optB86b-vdW run on ordered Ta0.5Nb0.5As0.125P0.875 (space group Cm), Hf_Ta center (site 2 of 4), 1 of 8 replaced (remark: doubtful: it includes the strain energy of another functional's geometry) finished: substitution energy = -0.36 eV
SevenNet-l3i5 (machine-learned potential) run on Zn4LaMg2 (space group I4/mmm) finished: formation enthalpy = -0.26 eV/atom